First-principles data

| Formula | Symmetry | System | measured | Theory | Remark | Result |
|---|---|---|---|---|---|---|
| LuRu | Pm-3m | on the lattice of ScRu | - | rSCAN | - | density of electronic states g(E) within roughly 0.2 eV on either side of the Fermi level 0.701 states/eV per atom; mean Fermi velocity ⟨v<sub>F</sub>⟩ 6.586 10⁵ m/s |
| Ba<sub>2</sub>IrAl | #160 | - | - | HISS | - | density of electronic states g(E) within roughly 0.2 eV on either side of the Fermi level 0.816 states/eV per atom; mean Fermi velocity ⟨v<sub>F</sub>⟩ 3.023 10⁵ m/s |
| Ti<sub>2</sub>Mo<sub>2</sub>CN | #44 | -4.5% biaxial strain parallel to (100), zero out-of-plane strain | - | r²SCAN | - | density of electronic states g(E) within roughly 0.2 eV on either side of the Fermi level 0.788 states/eV per atom; strain energy per atom 76.31 meV/atom; average in-plane stress (tensile positive) -23.20 GPa |
| Fe<sub>2</sub>PtMnNi<sub>4</sub> | #123 | - | - | GGA-PBEsol | - | density of electronic states g(E) within roughly 0.2 eV on either side of the Fermi level 1.013 states/eV per atom; spin polarization near the Fermi level -10.16 %; largest on-site spin moment 2.912 Bohr magnetons; orbital contribution to the magnetic moment of the most magnetic element 0.005 Bohr magnetons; G<sub>Hill</sub> 96.06 GPa; aggregate Young's modulus Y (VRH) 248.7 GPa |
| ordered Bi<sub>2</sub>Se<sub>0.5</sub>Te<sub>2.5</sub> | #44 | - | - | GGA-PBEsol | - | density of electronic states g(E) within roughly 0.2 eV on either side of the Fermi level 0.635 states/eV per atom |
| Cr<sub>3</sub>Au<sub>7</sub> | #12 | - | - | r²SCAN | not the ground state | density of electronic states g(E) within roughly 0.2 eV on either side of the Fermi level 0.379 states/eV per atom; spin polarization near the Fermi level 19.06 %; largest on-site spin moment 4.013 Bohr magnetons |
| Mn<sub>2</sub>CuIn<sub>3</sub> | #123 | - | - | r²SCAN | - | density of electronic states g(E) within roughly 0.2 eV on either side of the Fermi level 0.510 states/eV per atom; spin polarization near the Fermi level -31.65 %; largest on-site spin moment 3.789 Bohr magnetons |
| NbNi7 | Fm-3m | on the lattice of NbRh7 | - | r²SCAN | - | density of electronic states g(E) within roughly 0.2 eV on either side of the Fermi level 1.101 states/eV per atom; spin polarization near the Fermi level -81.12 %; largest on-site spin moment 1.028 Bohr magnetons |
| triiron tetraselenide (Fe<sub>3</sub>Se<sub>4</sub>) | #12 | uniaxially strained by -1% along [100] | unstrained Fe3Se4 (monoclinic, pseudo NiAs type, C2/m): ordered moment 2.89 μB (powder, for Fe, 4.2 K, Fe(1) site, 2(c), neutron diffraction) | LAK | - | density of electronic states g(E) within roughly 0.2 eV on either side of the Fermi level 0.444 states/eV per atom; spin polarization near the Fermi level -9.04 %; largest on-site spin moment 2.364 Bohr magnetons |
| Ti4FeAu3 | P4/mmm | -0.75% biaxial strain in the (110) plane | - | GGA-PBEsol | - | density of electronic states g(E) within roughly 0.2 eV on either side of the Fermi level 1.120 states/eV per atom; strain energy per atom 1.321 meV/atom; average in-plane stress (tensile positive) -1.553 GPa |
| CoNiCl<sub>6</sub> | #162 | - | - | GGA-PBEsol | - | density of electronic states g(E) within roughly 0.2 eV on either side of the Fermi level 0.493 states/eV per atom; spin polarization near the Fermi level 96.66 %; largest on-site spin moment 0.781 Bohr magnetons |
| FeCo2Pb | Fm-3m | on the lattice of FeCo2Ga | - | r2SCAN+SOC | - | density of electronic states g(E) within roughly 0.2 eV on either side of the Fermi level 0.677 states/eV per atom; largest on-site spin moment 3.020 Bohr magnetons; maximum absolute m<sub>orb</sub> over all atomic sites 0.053 Bohr magnetons |
| CrMoRu6 | P-6m2 | - | - | WC | - | density of electronic states g(E) within roughly 0.2 eV on either side of the Fermi level 1.074 states/eV per atom |
| Ni<sub>2</sub>In<sub>3</sub> | #164 | uniaxially strained by -2.4% along [0001] | - | SCAN | - | density of electronic states g(E) within roughly 0.2 eV on either side of the Fermi level 0.320 states/eV per atom |
| Sc<sub>4</sub>Bi<sub>2</sub>PSe | #123 | - | - | r2SCAN+rVV10 | - | density of electronic states g(E) within roughly 0.2 eV on either side of the Fermi level 0.288 states/eV per atom |
| MgZrPd<sub>2</sub> | #194 | - | - | r²SCAN | - | density of electronic states g(E) within roughly 0.2 eV on either side of the Fermi level 0.613 states/eV per atom; G<sub>Hill</sub> 38.91 GPa; aggregate Young's modulus Y (VRH) 106.0 GPa; relative energy vs. the Fm-3m polymorph 43.10 meV/atom; Poisson's ratio (Hill) 0.362; longitudinal acoustic velocity (polycrystalline average) 4.861 km s⁻¹ |
| ZrSc<sub>5</sub>AlAs<sub>2</sub> | #38 | - | - | GGA-PBEsol | - | density of electronic states g(E) within roughly 0.2 eV on either side of the Fermi level 1.298 states/eV per atom |
| WC-type tantalum nitride | - | - | - | r²SCAN | - | density of electronic states g(E) within roughly 0.2 eV on either side of the Fermi level 0.028 states/eV per atom |
| Hf<sub>3</sub>Ti<sub>3</sub>CoSeS | #174 | (0001)-plane biaxial strain: +1.6% | - | WC | - | density of electronic states g(E) within roughly 0.2 eV on either side of the Fermi level 0.621 states/eV per atom |
| Y2CoMnCSi2 | Cm | - | - | HLE17 | - | density of electronic states g(E) within roughly 0.2 eV on either side of the Fermi level 0.544 states/eV per atom |
| phi-AgIn<sub>2</sub> | #140 | uniaxially strained by +1.5% along [110], zero transverse strain | - | GGA-PBEsol | - | density of electronic states g(E) within roughly 0.2 eV on either side of the Fermi level 0.399 states/eV per atom; strain energy per atom 1.158 meV/atom; uniaxial stress (tension positive) 1.083 GPa |
| LaSn | #63 | +1.5% shear deformation between [100] and [010] | - | GGA-PBEsol | - | density of electronic states g(E) within roughly 0.2 eV on either side of the Fermi level 0.830 states/eV per atom; mean Fermi velocity ⟨v<sub>F</sub>⟩ 3.238 10⁵ m/s; strain energy per atom 0.568 meV/atom; shear stress τ 0.391 GPa |
| Ti<sub>2</sub>V<sub>2</sub>C<sub>3</sub> | #160 | (0001)-plane biaxial strain: +2% | - | rev-vdW-DF2 | - | density of electronic states g(E) within roughly 0.2 eV on either side of the Fermi level 0.541 states/eV per atom |
| NbV2Pb6 | C222 | - | - | LDA | - | density of electronic states g(E) within roughly 0.2 eV on either side of the Fermi level 0.852 states/eV per atom; spin polarization near the Fermi level 12.18 %; largest on-site spin moment 2.289 Bohr magnetons |